| Formula | System | Method | Remark | Result |
|---|---|---|---|---|
| amorphous phase of In-Ga-Zn-O with 2:1:3 cation stoichiometry | Zn atom (bonded to 4 O and 1 H; to 4 O without the defect; 1.89 Å from the defect) at interstitial H (charge -1; as H on metal; nearest metals Ga at 1.6 Å, Zn at 1.9 Å, Zn at 3.1 Å, In at 3.2 Å and In at 3.3 Å) | LAK on r2SCAN geometries | such values missed their lab check; a learned potential made the glass; usually not the lowest form at this charge; includes a lasting rearrangement of the glass | ⁶⁷Zn quadrupolar coupling constant C_Q 13.4 MHz |
| amorphous Ga-Zn oxide (Ga:Zn = 2:1) | Zn atom (bonded to 4 O; 3.88 Å from the defect) at an O vacancy with one H 2.5 Å away (charge -1; as H on metal; the missing O was bonded to 2 Ga and 2 Zn; the metals nearest to the vacant site are Zn at 1.6 Å, Ga at 2.1 Å, Ga at 2.2 Å, Zn at 2.4 Å and Ga at 3.6 Å) | LAK on r2SCAN geometries | such values missed their lab check; a learned potential made the glass; metals trap two of the electrons | ⁶⁷Zn quadrupolar coupling constant C_Q -21.0 MHz |
| amorphous In-Zn-O with In:Zn = 2:1 | Zn atom (bonded to 3 O at 1.87 to 1.97 Å), no defects, quench #6 | r2SCAN | such values missed their lab check; a learned potential made the glass | ⁶⁷Zn quadrupolar coupling constant C_Q 49.4 MHz; η (EFG) 0.21 |
| amorphous Ga-Zn-O with Ga:Zn = 1:5 | Zn atom (bonded to 4 O; 3.56 Å from the defect) at an O vacancy holding two H (charge 0; as two H on metals; the missing O was bonded to 1 Ga and 3 Zn; nearest metals Ga at 1.6 Å, Zn at 2.1 Å, Zn at 2.2 Å, Zn at 3.0 Å and Zn at 3.5 Å) | r2SCAN | such values missed their lab check; a learned potential made the glass; includes a lasting rearrangement of the glass | ⁶⁷Zn quadrupolar coupling constant C_Q 17.1 MHz; η (EFG) 0.52 |
| amorphous In-Zn-O with In:Zn = 1:2 | Zn atom (bonded to 4 O and 1 H; to 4 O without the defect; 1.74 Å from the defect) at an O vacancy with two H 4.1 and 4.2 Å away (charge 0; as two H on metals; the missing O was bonded to 4 In; the metals nearest to the vacant site are In at 2.3 Å, In at 2.6 Å, In at 2.6 Å, In at 2.8 Å and Zn at 3.0 Å) | LAK on r2SCAN geometries | such values missed their lab check; a learned potential made the glass | ⁶⁷Zn quadrupolar coupling constant C_Q -13.8 MHz |
| amorphous phase of In-Ga-Zn-O with 2:1:1 cation stoichiometry | Zn atom (bonded to 4 O; 2.72 Å from the defect) at interstitial H (charge -1; as H on metal; nearest metals Ga at 1.6 Å, In at 2.6 Å, Ga at 2.7 Å, Zn at 2.7 Å and Ga at 2.8 Å) | HSE06 on r2SCAN geometries | such values missed their lab check; a learned potential made the glass; usually not the lowest form at this charge | ⁶⁷Zn quadrupolar coupling constant C_Q 29.7 MHz |
| amorphous In-Zn-O with In:Zn = 1:3 | Zn atom (bonded to 4 O and 1 H; to 4 O without the defect; 1.71 Å from the defect) at an O vacancy with one H 2.1 Å away (charge -1; as H on metal; the missing O was bonded to 2 In and 2 Zn; the metals nearest to the vacant site are Zn at 1.7 Å, In at 2.0 Å, Zn at 2.3 Å, In at 2.6 Å and Zn at 2.6 Å) | LAK on r2SCAN geometries | such values missed their lab check; a learned potential made the glass; it may ionize in a larger cell; metals trap two of the electrons, and in HSE06 such forms are almost never as stable as charge +1 | ⁶⁷Zn quadrupolar coupling constant C_Q 26.5 MHz |
| amorphous InGaZnO4 (cooled at 270 K/ps) | Zn atom (bonded to 4 O; 1.96 Å from the defect) at an O vacancy with one H 2.1 Å away (charge -1; as H on metal; the missing O was bonded to 1 Ga and 3 Zn; the metals nearest to the vacant site are Ga at 1.7 Å, Zn at 1.8 Å, Zn at 2.0 Å, Zn at 2.6 Å and Zn at 2.7 Å) | r2SCAN | such values missed their lab check; a learned potential made the glass; it may ionize in a larger cell; metals trap two of the electrons, and in HSE06 such forms are almost never as stable as charge +1; includes a lasting rearrangement of the glass | ⁶⁷Zn quadrupolar coupling constant C_Q 29.5 MHz; η (EFG) 0.40 |
| amorphous In-Ga-Zn oxide (In:Ga:Zn = 1:2:1) | Zn atom (bonded to 4 O at 1.96 to 2.13 Å), defect-free, quenched sample 8 | r2SCAN | such values missed their lab check; a learned potential made the glass | ⁶⁷Zn quadrupolar coupling constant C_Q 40.3 MHz; η (EFG) 0.30 |
| amorphous phase of In-Ga-Zn-O with 1:1:2 cation stoichiometry | Zn atom (bonded to 4 O; 3.52 Å from the defect) at an O vacancy (charge 0; the missing O was bonded to 1 In, 1 Ga and 2 Zn; nearest metals Zn at 1.8 Å, In at 1.9 Å, Zn at 1.9 Å, Ga at 2.5 Å and Zn at 3.4 Å) | LAK on r2SCAN geometries | such values missed their lab check; a learned potential made the glass; the sign means little, as η is near 1 | ⁶⁷Zn quadrupolar coupling constant C_Q -12.5 MHz |
| amorphous Ga-Zn-O with Ga:Zn = 1:1 | Zn atom (bonded to 4 O; 3.51 Å from the defect) at interstitial H (charge -1; as H on metal; nearest metals Zn at 1.7 Å, Zn at 1.7 Å, Ga at 3.1 Å, Ga at 3.2 Å and Ga at 3.4 Å) | LAK on r2SCAN geometries | such values missed their lab check; a learned potential made the glass; usually not the lowest form at this charge | ⁶⁷Zn quadrupolar coupling constant C_Q 23.8 MHz |
| amorphous phase of In-Ga-Zn-O with 1:1:4 cation stoichiometry | Zn atom (bonded to 4 O; 3.56 Å from the defect) at an O vacancy with one H 2.9 Å away (charge -1; as H on metal; the missing O was bonded to 4 Zn; the metals nearest to the vacant site are Zn at 1.1 Å, Zn at 1.6 Å, Zn at 2.2 Å, Zn at 3.2 Å and Zn at 3.3 Å) | LAK on r2SCAN geometries | such values missed their lab check; a learned potential made the glass; metals trap two of the electrons, and in HSE06 such forms are almost never as stable as charge +1; includes a lasting rearrangement of the glass; the sign means little, as η is near 1 | ⁶⁷Zn quadrupolar coupling constant C_Q -13.4 MHz |
| amorphous Ga-Zn oxide (Ga:Zn = 1:2) | Zn atom (bonded to 4 O at 1.91 to 2.11 Å), defect-free, quenched sample 4 | HSE06 on r2SCAN geometries | such values missed their lab check; a learned potential made the glass | ⁶⁷Zn quadrupolar coupling constant C_Q 24.7 MHz |
| amorphous In-Zn oxide (In:Zn = 1:5) | Zn atom (neighbours O at 1.98, 1.98 and 2.00 Å; H at 1.69 Å; nearest metal Zn at 2.92 Å; 1.69 Å from the defect) at an O vacancy holding two H (charge +2; as one H on metal and a hydroxyl; the missing O was bonded to 2 In and 2 Zn; nearest metals Zn at 1.9 Å, Zn at 1.9 Å, In at 2.6 Å, In at 2.9 Å and Zn at 3.3 Å) | LAK on r2SCAN geometries | such values missed their lab check; a learned potential made the glass | ⁶⁷Zn quadrupolar coupling constant C_Q 6.6 MHz; η (EFG) 0.30 |
| amorphous In-Ga-Zn oxide (In:Ga:Zn = 1:3:2) | Zn atom (bonded to 4 O at 1.92 to 2.11 Å), defect-free, quenched sample 6 | HSE06 on r2SCAN geometries | such values missed their lab check; a learned potential made the glass | ⁶⁷Zn quadrupolar coupling constant C_Q 19.9 MHz |
| amorphous phase of In-Ga-Zn-O with 1:3:6 cation stoichiometry | Zn atom (bonded to 4 O; 3.38 Å from the defect) at interstitial H (charge -1; as H on metal; nearest metals Zn at 1.6 Å, Zn at 1.8 Å, Ga at 2.5 Å, Zn at 3.1 Å and Zn at 3.3 Å) | r2SCAN | such values missed their lab check; a learned potential made the glass; usually not the lowest form at this charge | ⁶⁷Zn quadrupolar coupling constant C_Q 19.4 MHz; η (EFG) 0.71 |